## fluorine-terminated m-ZrO2(-111) with a F surface density of 18.0 nm⁻², reaction Zr* + F* + HCl(g) → ZrCl* + HF(g) at a top Zr atom (originally bonded to 6 F; already out on the surface, 6.4 Å from its lattice site), on a reconstructed surface, cell area 1.33 nm²
ωB97M-V//r²SCAN+rVV10 results
remark: not checked against measurements; the surface has many rebuilt forms, and lower ones may exist; the surface is metastable, as it has a lower form
ΔE_rxn for the ligand-uptake step: 0.23 eV

## α-AlF3(01-12) carrying one AlF3 adspecies, reaction Al(N2H4)* + N2H4(g) → Al(N2H4)2* at the added Al atom (originally bonded to 5 F), lateral cell area of 1.92 nm²
RPBE//r²SCAN+rVV10 results
remark: not checked against measurements; a state may be metastable
ΔE_rxn for the ligand-uptake step: -1.41 eV

## β-PbF2(111), reaction PbCl* + F* + HCl(g) → PbCl2* + HF(g) at a top Pb atom (originally bonded to 7 F), 1.35 nm² cell
HSE06-D3(BJ)//r²SCAN+rVV10 results
remark: not checked against measurements; may include a rearrangement of the surface
ΔE_rxn for the ligand-uptake step: -0.49 eV

## (010) surface of YF3 with one extra YF3 unit, reaction Y(hfac)2* + F* + Hhfac(g) → Y(hfac)3* + HF(g) at the added Y atom (originally bonded to 6 F), lateral cell area of 1.66 nm²
HSE06-D3(BJ)//r²SCAN+rVV10 results
remark: not checked against measurements
ΔE_rxn for the ligand-uptake step: -0.10 eV